First-principles data

InGa$_{2}$Al$_{3}$As$_{6}$ in P3m1, (0001) biaxial strain, ε = +1.5%; HSE06; calculated band gap E$_{g}$: 1.18 eV
AuPS2 in Cm; rVV10; calculated band gap E$_{g}$: 0.34 eV
Fe$_{2}$PtPd in P4/mmm, (001) biaxial strain, ε = +0.8%; HISS (remark: doubtful: it relaxed to a cell whose proportions differ from the given one's by over 8%); calculated band gap E$_{g}$: 0.00 eV
Mg$_{4}$LaY in F$\bar{4}$3m; HSE03; calculated band gap E$_{g}$: 0.00 eV